Ge, H_{i}-C_{Ge} complex, at the measured lattice, charge -1, atom: Ge with 1 C at 2.05 Å and 3 Ge at 2.46 to 2.50 Å, 2.0 Å from the defect by PBEsol ΔSCF on r²SCAN geometries (remark: such values missed their lab check; one k-point can split like atoms by about 0.3 eV) -> Ge 2p BE shift vs. pristine crystal 0.04 eV
monoclinic HfO2, N_{O}-F_{O} complex, charge -1, spin 1/2, on the O site with 4 Hf at a mean 2.20 Å and the O site with 3 Hf at a mean 2.08 Å, about C1 symmetry, nucleus: Hf with 7 O at 2.07 to 2.24 Å, 3.19 Å from the atom with the most spin by hybrid DFT (HSE06) (remark: hardly checked against measurements for such a metal; the orbital term is left out, and may be large; the isotropic part lacks core polarization) -> smallest-magnitude principal value of the ¹⁷⁷Hf hyperfine tensor -6.41 MHz, ¹⁷⁷Hf principal hyperfine coupling constant (middle by magnitude) -24.2 MHz, ¹⁷⁷Hf A-tensor eigenvalue of largest magnitude -26.4 MHz
CHCHCHC* + O* → CCHCHC* + OH* on Rh(211) by optB88-vdW//rev-vdW-DF2 (remark: not checked against measurements) -> ΔE_r (each adsorbed species calculated separately) -0.12 eV
[As(C4H3O6)(OH)3]⁻ dissolved in water, octahedral, singlet, ligand bound by 2 alcohol O and 1 carboxyl O, protonated at carboxyl O; ligand, in any protonation state: L-tartrate by ωB97M-V/SMD//B3LYP-D4 with no outer waters -> E(HOMO) -9.742 eV, E_LUMO (possibly a diffuse state) 0.674 eV, ΔG_solv (implicit solvent) -268.6 kJ/mol, electric dipole moment with respect to the center of mass 9.42 D
Ir (Fm-3m), C atoms dispersed at random in the lattice interstices, N_defects/N_sites = 5.8/100 by LDA on PBEsol geometries -> g(E_F), electronic density of states per atom at the Fermi level 0.96 states/(eV atom)
4H-SiC (P63mc), Pd_{Si} defect, site 2b, first coordination shell 4 × C, average site–C distance 1.89 Å by DD-RSH-CAM -> most positive stable charge state 2 e, lower end of the stable charge-state range -2 e
ZrReSi (P-62m), at the r2SCAN equilibrium geometry by LAK -> (ρ₀λ)_a, constant mean free path 62.2 ×10⁻¹⁶ Ω m², ρ₀λ product along c (constant mean free path approximation) 20.7 ×10⁻¹⁶ Ω m², resistivity-mean free path product ρλ in the constant-λ approximation (from the orientationally averaged conductivity) 37.3 ×10⁻¹⁶ Ω m²
[Fe(C4H5O6)(H2O)4]²⁺ complex in water, octahedral, sextet, ligand bound by 1 alcohol OH and 1 carboxyl O, protonated at alcohol O, carboxyl O and coordinated alcohol O; ligand, in any protonation state: L-tartrate by B3LYP-D4/C-PCM with no outer waters -> highest harmonic frequency 3798 1/cm
reaction ScOBr(g) + e⁻ → ScBr(g) + O⁻(g) by r²SCAN-D4//ωB97X-D3(BJ) (remark: not checked against measurements; a ground state's spin is unsure) -> thermochemical onset at 0 K 5.75 eV
(1 1 3) TiSi2 surface (Fddd), outer planes as cut: Si/Si/Si/Ti at depths of 0.0/0.2/0.8/1.0 Å, axes: 4.8 × 8.3 × 8.5 Å by rev-vdW-DF2 (remark: not checked against measurements) -> surface energy (at mid-range chemical potentials) 1.97 J/m², surface energy (Si-poor limit) 1.99 J/m², surface energy (Si-rich limit) 1.96 J/m²
isolated slab with 8 metal-atom layers built from bulk P42/nmc ZrO2 in the (112) orientation, indexing cell: 3.6 × 3.6 × 5.2 Å, surface substitution: O → 2 F, count on each face: 2 per 37 Å² cell by r²SCAN+rVV10 (remark: not checked against measurements) -> surface energy (mean of both faces, relative to the crystal and free HF and H2O at 0 K) -0.46 J/m², excess energy over the bulk monoclinic (P21/c) polymorph and free HF and H2O molecules at 0 K -70.5 meV per cation, relative energy of the parent bulk polymorph, referenced to bulk monoclinic P21/c 60.9 meV per cation, ΔE_rxn per O exchanged for 2 F (clean-slab reference, HF consumed, H2O formed, negative if favored) -2.766 eV, absolute difference in E_vac between the top and bottom surfaces 0.00 eV, change in ionization potential relative to the bare film (from the bulk VBM, averaged over both surfaces) 3.19 eV
InAs, Ir_{In} defect by DD-RSH-CAM (remark: this method missed its lab check) -> lower end of the stable charge-state range 0.00 e
TiN (Fm-3m), under equibiaxial tensile strain in the (100) plane, relaxed along the normal by RPBE (remark: past the first instability in r2SCAN) -> mean in-plane true stress σ_∥ (biaxial ε = 18%) 34.0 GPa, mean in-plane true stress σ_∥ (biaxial ε = 20%) 33.1 GPa
gaseous MnO(OH)2, name: dihydroxooxomanganese by CCSD(T)//ωB97X-D3(BJ) (remark: not checked against measurements; spin-contaminated) -> VIE 10.05 eV, vertical electron affinity EA_v 1.34 eV, EA_ad 2.23 eV
otherwise H-covered Si(110), band of the antisymmetric stretch of H bonded to two Si (one mode per cell) at the reacting site after the step SiH2Cl* → SiH* + HCl(g) (at two bonded surface atoms (Si-SiH2Cl and Si-H)), 1.3 nm² cell by r²SCAN+rVV10 (remark: the product may have lower forms) -> harmonic normal-mode frequency 1567 1/cm, harmonic wavenumber with deuterium substituted for hydrogen 1108 1/cm
borophosphosilicate glass with three B and two P to 14 Si (modelled as Si28B6P4O75), one H2O molecule, at one cell's lowest site, centred 1.99 Å from the nearest atom of the undisturbed glass, closest contact H to O 1.54 Å by PBE0-D3(BJ) on r²SCAN+rVV10 geometries (remark: not checked against measurements; the glass is a bond-switching model) -> incorporation energy E_inc (free-gas reference, negative means bound) -1.00 eV
Mo/o-Hf0.5Zr0.5O2/Mo stack in short circuit ((001)-oriented Pca2_1 film, (110)-oriented metal), 8-cation-layer ordered-alloy film, bcc-Mo electrodes strained to the film lattice, monodomain, sharp interfaces, P relative to cubic fluorite, top interface with 1/2 extra F per terminal cation by PBEsol with a finer k-mesh on r²SCAN+rVV10 geometries (remark: not checked against measurements) -> up-polarity energy with respect to down polarity -0.15 J/m²
wurtzite GaN (P63mc), Nb on Ga's site, net spin 1 μB at charge +1 and 2 μB at charge 0 by hybrid DFT (HSE06) (remark: from an extrapolated curve; such barriers missed their lab check, and real ones can be far lower) -> classical h⁺ capture barrier (CCD curve crossing, q_initial = 0) 2.14 eV
gaseous MgCl(NEt2), name: chloro(diethylamido)magnesium by ωB97X-D3(BJ) -> ZPVE 3.798 eV
single hydrogen atom at an oxygen vacancy site in amorphous In-Ga-Zn oxide, cation ratio In:Ga:Zn = 2:1:1, n-type limit (E_F at the CBM), references ½O2 and ½H2 by HISS (remark: a learned potential made the glass; not checked against measurements) -> formation energy standard deviation among defect sites, charge +1 0.44 eV
Al–Ru pair (neutral atoms, isolated), positive sign corresponds to δ+ on Ru, lowest electronic state obtained by scalar-relativistic r²SCAN -> dipole moment at a separation of 0.2 Å 0.22 D, dipole moment at a separation of 0.25 Å -0.57 D, dipole moment at a separation of 0.3 Å -1.23 D, dipole moment at a separation of 0.35 Å -1.82 D, dipole moment at a separation of 0.4 Å -1.59 D, dipole moment at a separation of 0.45 Å 1.28 D
amorphous In-Ga-Zn oxide (In:Ga:Zn = 1:1:4), O atom (neighbours Zn at 1.99 Å (which has 3 O), In at 2.16 Å (5 O), Zn at 2.16 Å (4 O), In at 2.39 Å (6 O); 2.31 Å from the defect) at an O vacancy holding two H (charge +1; as two H on metals; the missing O was bonded to 2 In and 2 Zn; nearest metals Zn at 2.0 Å, In at 2.0 Å, Zn at 2.2 Å, In at 2.9 Å and Ga at 3.0 Å) by HSE06 on r²SCAN geometries (remark: a learned potential made the glass; the structure isn't a minimum in HSE06; this form is never the stable one in HSE06) -> site-projected s spin magnetisation (PAW sphere) 0.008 electrons, spin-up minus spin-down p occupancy of the atom's PAW sphere 0.171 electrons
Si dangling bond back-bonded to three C atoms near the interface of SiO2 on the polar faces of 4H-SiC (model 3), 0.7 Å from the SiO2/4H-SiC(0001) Si-face interface (interface 1), on the 4H-SiC side by DFT (r2SCAN) (remark: one site in one model; the same calculation in HSE06 failed its lab check) -> effective electron correlation energy, U_eff, of the defect in charge state 0 1.37 eV
amorphous multicomponent oxide with In, Ga and Zn cations in a mole ratio of 1:1:2, O atom (bonded to 2 In and 1 Ga at 1.88 to 2.19 Å), quenched, defect-free, sample ID 2 by r²SCAN with semicore states (remark: such values missed their lab check; a learned potential made the glass) -> ¹⁷O quadrupolar coupling constant C_Q 4.54 MHz
2H-WS2, F_{S} defect by r²SCAN+rVV10 with HSE06 band edges (remark: such peaks were too low in GaN; this method missed its lab check on levels) -> PL band maximum ħω_max for radiative capture of a CBM electron in charge state +1 0.41 eV
an isolated pair of neutral Te and Cs atoms, lowest electronic state found, classical scattering by the repulsive part of the potential, Te striking Cs at rest, by laboratory energy by scalar-relativistic r²SCAN (remark: not checked against measurements) -> nuclear stopping cross section per target atom at a projectile energy of 196 eV 637 eV Å², nuclear stopping cross section per target atom at a projectile energy of 588 eV 1170 eV Å², nuclear stopping cross section per target atom at a projectile energy of 1960 eV 2140 eV Å², nuclear stopping cross section per target atom at a projectile energy of 5880 eV 3380 eV Å²
the gas-phase dissociative electron attachment e⁻ + CrCp → Cr⁻ + Cp by B2GP-PLYP-D3(BJ)//ωB97X-D3(BJ) (remark: not checked against measurements) -> thermochemical onset at 0 K 2.05 eV
CaCu2Si2 (I4/mmm), (111) top surface, current in that plane and perpendicular to [1-10], single crystal with fully diffuse surfaces by r²SCAN + a Boltzmann size-effect model (remark: not checked against measurements; its bulk resistivity comes from a calculation that missed its lab check) -> film resistivity ρ at t = 5 nm, T = 295 K 15.6 μΩ cm, film resistivity ρ at t = 10 nm, T = 295 K 11.5 μΩ cm, film resistivity ρ at t = 20 nm, T = 295 K 9.30 μΩ cm
amorphous In-Ga-O with In:Ga = 1:2, O atom (neighbours Ga at 2.03 Å (which has 5 O), Ga at 2.07 Å (4 O), In at 2.13 Å (5 O), In at 2.24 Å (4 O); 2.48 Å from the defect) at an O vacancy holding one H (charge 0; as H on metal; the missing O was bonded to 3 In and 1 Ga; nearest metals Ga at 1.8 Å, In at 2.2 Å, In at 2.4 Å, In at 2.8 Å and Ga at 3.0 Å) by HSE06 on r²SCAN geometries (remark: a learned potential made the glass; this form is never the stable one in HSE06) -> site-projected s spin magnetisation (PAW sphere) 0.006 electrons, spin-up minus spin-down p occupancy of the atom's PAW sphere 0.047 electrons
bare beta-Ga2O3(010), reaction Ga(tfac)* + Htfac(g) → Ga(tfac)2* + H* (on O) (tfac = trifluoroacetylacetonate) at a top Ga atom (originally bonded to 3 O), 1.37 nm² slab cell by ωB97M-V//r²SCAN+rVV10 (remark: not checked against measurements; crowded by its periodic images; the surface is metastable, as it has a lower form) -> reaction energy of ligand uptake -2.75 eV
silicon vacancy close to the Si(110)/SiO2 interface, 8.6 Å deep on the Si side of interface 1, 4 Si bonds at the site by DFT (r2SCAN) (remark: one site in one model; the same calculation in HSE06 missed its lab check) -> effective electron correlation energy, U_eff, of the defect in charge state +1 0.27 eV, effective electron correlation energy, U_eff, of the defect in charge state 0 0.52 eV, effective electron correlation energy, U_eff, of the defect in charge state -1 0.21 eV, effective electron correlation energy, U_eff, of the defect in charge state -2 0.66 eV
gas-phase reaction Si(CH3)3(OCH3) + HOSiH2OSiH2OH → Si(CH3)3(OSiH2OSiH2OH) + CH3OH, second reactant: a molecular model of a pair of neighbouring silanols; surface modeled: silica by ωB97M-V//ωB97X-D3(BJ) (remark: not checked against measurements) -> ΔH of reaction at 298 K -21.6 kJ/mol, free enthalpy of reaction Δ_rG at 100 °C and 1 bar -12.4 kJ/mol, free enthalpy of reaction Δ_rG at 200 °C and 1 bar -9.5 kJ/mol, free enthalpy of reaction Δ_rG at 300 °C and 1 bar -6.6 kJ/mol, free enthalpy of reaction Δ_rG at 400 °C and 1 bar -3.6 kJ/mol